Computed values

PET-OMAD-S (machine-learned potential) gives the (010) AlGa$_2$In$_2$P$_5$ surface [Cm] (7.9 Å thick) a surface energy per unit area of 0.80 J/m^2.